According to HSE06, Sr2IrCd2 (C2/m) has a computed band gap of 0.00 eV.
According to HSE06, Mn2SnGe (I4mm) (+1% isotropic strain within the (001) plane) has a computed band gap of 0.00 eV.
According to PET-OMat-S (machine-learned potential), FeNi2Pd2Cu3 (P4mm) has an elastic constant C44 of 101.8 GPa, a Poisson's ratio (Hill average) of 0.348, a longitudinal speed of sound in a polycrystal of 4.904 km/s, a transverse speed of sound in a polycrystal of 2.367 km/s and an elastic Debye temperature of 341.3 K.
At the PBEsol level, BeFe2Si (Fm-3m) (at the lattice parameters of CoFe2Si) shows a mean distance to the nearest neighbour of 2.388 Å and a mean distance from the Be site to its 8 nearest neighbours of 2.388 Å.
At the vdW-DF-cx level, C4H10NO5Re (Pca21) (at 2 GPa) (remark: doubtful) shows a hole mass (harmonic mean over directions) of 5.774 m_e.
According to HSE06, RhCu (Pm-3m) has a computed band gap of 0.00 eV.
According to LDA, CsCl-type lead sulfide has a density of states within about 0.2 eV of the Fermi level of 0.380 states/eV per atom and a mean Fermi velocity of 5.198 10⁵ m/s.
According to HSE06, Mg5Zn (Amm2) (+2% isotropic strain within the (100) plane) has a computed band gap of 0.00 eV.
At the PBEsol level, LiO2I (C2/c) shows a median energy of the optical transitions of 3.475 eV.
According to HSE06, Na2SnS2Te (Imm2) has a computed band gap of 2.44 eV.
According to PBEsol, Co2Pd6Ni (Fmmm) (-0.75% isotropic strain within the (001) plane) has a volume of 13.2 Å³/atom.
At the OFR2 level, Co3Cu7 (C2/m) shows a magnetic moment of 0.47 μB/atom.
According to r2SCAN, Pt3Ni5 (R3m) (no spin) has a volume of 12.6 Å³/atom.
At the GLLB-SC level, wurtzite gallium phosphide (P6_3mc) (pressure: 4 GPa) shows a hole mass (harmonic mean over directions) of 0.317 m_e. When GaP (F-43m) at ambient pressure is measured, the hole mass is 0.5 m_e (mean value).
At the PBEsol level, Ga7P5Sb2 (R3m) (-0.75% biaxial strain in the (10-10) plane) shows a volume of 22.2 Å³/atom.
According to PBEsol, In3AlP3As (P3m1) (-1.5% isotropic strain within the (0001) plane) has an electron effective mass of 0.07 m_e.